{"compound": "rhombohedral double perovskite Sr₂CrOsO₆", "method": "r2SCANh", "band gap by r2SCANh [eV]": 2.01, "excess of the least direct gap over the band gap by r2SCANh [eV]": 0.54}
{"compound": "TaMn", "space_group": "Pm-3m", "system": "(211) surface, no spin", "method": "r2SCAN meta-GGA", "work function [eV]": 3.83}
{"compound": "Mo₃Cr", "space_group": "P4/nmm", "method": "r2SCAN meta-GGA", "density [g/cm³]": 9.36, "energy above competing phases [meV/atom]": 89, "cohesive energy [eV/atom]": 5.01, "states at Fermi level [per eV per atom]": 0.34}
{"compound": "Nb5Mn3", "space_group": "Im-3m", "system": "double counting: fixed, bands: pbesol, kelvin: 600", "method": "PBEsol+DMFT at 600 K with a fixed double counting", "magnetic ions' share of the states at the poorer edge of the gap by DMFT, taken as 0 if there is no gap or a wide band sets it [%]": 0.00}
{"compound": "Mo9Si", "space_group": "P4/n", "method": "r2SCAN meta-GGA", "volume [Å³/atom]": 15.3}
{"compound": "PdHf₂O₅", "space_group": "P2₁/c", "method": "r2SCAN meta-GGA", "density [g/cm³]": 9.62, "energy above competing phases [meV/atom]": 85, "cohesive energy [eV/atom]": 6.79}
{"compound": "Sc₂Ta₂N", "space_group": "P4/nmm", "method": "r2SCAN meta-GGA", "energy of formation [eV/atom]": -0.78}
{"compound": "YRu(BO₃)₂", "space_group": "R-3", "method": "r2SCAN meta-GGA", "remark": "the magnetic order is undecided", "largest atomic moment [μB]": 0.66, "magnetisation [T]": 0.11, "lead of parallel spins over the best other order [meV per magnetic atom]": 0.0}